Simulation summary

ZrAuAl (space group #63) / DFT (PBEsol) / electronic DOS in a window of about ±0.4 eV centered on the Fermi energy 0.704 states/eV per atom / largest normal-mode wavenumber at the simulation cell's Brillouin-zone center 329.8 cm^-1
Sc₆SnSiO₂ (space group #225) / HSE12s / electronic DOS in a window of about ±0.4 eV centered on the Fermi energy 0.793 states/eV per atom / largest normal-mode wavenumber at the simulation cell's Brillouin-zone center 476.0 cm^-1 / excess enthalpy over a mechanical mixture of Pm-3m Sc₃SnO and Pm-3m Sc₃SiO 13.14 meV/atom
HfTaS2Se2 (space group P2/m) / rVV10 / electronic DOS in a window of about ±0.4 eV centered on the Fermi energy 0.411 states/eV per atom
Ga₄Al₂N₅Sb (space group #156) / DFT (PBEsol) / electronic DOS in a window of about ±0.4 eV centered on the Fermi energy 0.094 states/eV per atom
NiIn₂ (space group #140) / SG4 / electronic DOS in a window of about ±0.4 eV centered on the Fermi energy 0.495 states/eV per atom
MnPd (space group #123) / DFT (PBEsol) / electronic DOS in a window of about ±0.4 eV centered on the Fermi energy 0.540 states/eV per atom / largest on-site spin moment 3.841 μB; vs observed: MnPd (CuAuI type, P4/mmm): ordered moment 4.4 μB (for Mn, 298 K, neutron diffraction)
CrAu₅ (space group #65), (001)-plane biaxial strain: -0.75% / HSEsol / electronic DOS in a window of about ±0.4 eV centered on the Fermi energy 0.212 states/eV per atom / largest on-site spin moment 4.068 μB / E(ε) − E(0) 0.833 meV/atom / average in-plane stress (σ_xx + σ_yy)/2 (tensile > 0) -1.068 GPa
MoW3N2 (space group Pmm2) / DFT (PBEsol) / electronic DOS in a window of about ±0.4 eV centered on the Fermi energy 0.358 states/eV per atom / largest normal-mode wavenumber at the simulation cell's Brillouin-zone center 591.0 cm^-1 / excess enthalpy over a mechanical mixture of Pmmn Mo₂N and Pmmn W₂N 3.322 meV/atom
La₂W₄SiGe₃C₂ (space group #107) / DFT (r2SCAN) / electronic DOS in a window of about ±0.4 eV centered on the Fermi energy 0.404 states/eV per atom / largest normal-mode wavenumber at the simulation cell's Brillouin-zone center 728.9 cm^-1 / excess enthalpy over a mechanical mixture of P4/mmm LaW₂Si₂C and P4/mmm LaW₂Ge₂C -2.751 meV/atom
HfZrV₁₀ (space group #12), biaxially strained by +1.6% in the (001) plane, cell otherwise fixed / r2SCAN+SOC / electronic DOS in a window of about ±0.4 eV centered on the Fermi energy 1.594 states/eV per atom
Rh4NiIrAl6 (space group I4/mmm) / DFT (r2SCAN) / electronic DOS in a window of about ±0.4 eV centered on the Fermi energy 0.370 states/eV per atom
NbWRu₆Si₄ (space group #139), ε = +1% along [001], all other strain components zero / hybrid DFT (HSE06) / electronic DOS in a window of about ±0.4 eV centered on the Fermi energy 0.350 states/eV per atom
ZrV₂N₃ (space group #129), constrained to the ZrTi₂N₃ lattice / mBEEF / electronic DOS in a window of about ±0.4 eV centered on the Fermi energy 0.737 states/eV per atom
Pb₄Hg₂Se₅Te (space group #164) / r2SCAN+SOC / electronic DOS in a window of about ±0.4 eV centered on the Fermi energy 0.160 states/eV per atom
CaTi2Ir3 (space group P4/mmm) / vdW-DF / electronic DOS in a window of about ±0.4 eV centered on the Fermi energy 0.631 states/eV per atom
ZrMoSe₄ (space group #59) / r2SCAN+rVV10 / electronic DOS in a window of about ±0.4 eV centered on the Fermi energy 0.538 states/eV per atom
rutile FeO₂ / DFT-LDA (remark: not the ground state; doubtful) / electronic DOS in a window of about ±0.4 eV centered on the Fermi energy 0.892 states/eV per atom
InAlB₂Sb₂P₂ (space group #25) / hybrid DFT (HSE06) / electronic DOS in a window of about ±0.4 eV centered on the Fermi energy 0.247 states/eV per atom
WMo₂AlC₂ (space group #194) / DFT-LDA / electronic DOS in a window of about ±0.4 eV centered on the Fermi energy 0.662 states/eV per atom
Rh₂AlSi₂ (space group #12) / DFT (r2SCAN) / electronic DOS in a window of about ±0.4 eV centered on the Fermi energy 0.229 states/eV per atom
TaVCu₆Zn₄ (space group #139) / hybrid DFT (HSE06) / electronic DOS in a window of about ±0.4 eV centered on the Fermi energy 0.353 states/eV per atom
BaLaPd2P2 (space group C2/m) / HISS / electronic DOS in a window of about ±0.4 eV centered on the Fermi energy 0.205 states/eV per atom
rocksalt AlAs / OFR2 / electronic DOS in a window of about ±0.4 eV centered on the Fermi energy 0.377 states/eV per atom
Sr2Mg2CdAgSn4 (space group C222) / MS-PBEl / electronic DOS in a window of about ±0.4 eV centered on the Fermi energy 0.274 states/eV per atom / excess enthalpy over a mechanical mixture of I-4m2 SrMgAgSn₂ and I-4m2 SrMgCdSn₂ -4.866 meV/atom
ZrSc7As4 (space group I-42m) / DFT (r2SCAN) / electronic DOS in a window of about ±0.4 eV centered on the Fermi energy 0.710 states/eV per atom
CoAgTe₄ (space group #10) / hybrid DFT (HSE06) / electronic DOS in a window of about ±0.4 eV centered on the Fermi energy 0.276 states/eV per atom
Sc6Se5S (space group P-62m) / DFT (PBEsol) / electronic DOS in a window of about ±0.4 eV centered on the Fermi energy 0.670 states/eV per atom / Voigt–Reuss–Hill shear modulus 53.71 GPa / E_Hill 135.1 GPa / largest normal-mode wavenumber at the simulation cell's Brillouin-zone center 281.9 cm^-1 / excess enthalpy over a mechanical mixture of P63/mmc ScS and P63/mmc ScSe 5.342 meV/atom / Poisson's ratio from the Hill-averaged bulk and shear moduli 0.258
Ba₂LiMgAu₄Zn₄ (space group #12) / vdW-DF3-opt1 / electronic DOS in a window of about ±0.4 eV centered on the Fermi energy 0.456 states/eV per atom
Zr₂AlC (space group #160) / r2SCAN+SOC / electronic DOS in a window of about ±0.4 eV centered on the Fermi energy 0.396 states/eV per atom
Mg₂Pd₃Sb (space group #12) / hybrid DFT (HSE06) / electronic DOS in a window of about ±0.4 eV centered on the Fermi energy 0.274 states/eV per atom
Ta₃TiV₂Cu₂ (space group #25) / DFT (PBEsol) / electronic DOS in a window of about ±0.4 eV centered on the Fermi energy 1.144 states/eV per atom / electron spin polarization in an energy window around E_F 4.47 % / largest normal-mode wavenumber at the simulation cell's Brillouin-zone center 340.6 cm^-1 / largest on-site spin moment 0.283 μB / excess enthalpy over a mechanical mixture of P42/mmc Ti₂VCu and P42/mmc Ta₂VCu -13.63 meV/atom
Ti₄S₅Te₃ (space group #156), uniaxially strained by +1.2% along [11-20] / rVV10 / electronic DOS in a window of about ±0.4 eV centered on the Fermi energy 0.571 states/eV per atom / E(ε) − E(0) 0.796 meV/atom / σ (uniaxial, tension positive) 0.962 GPa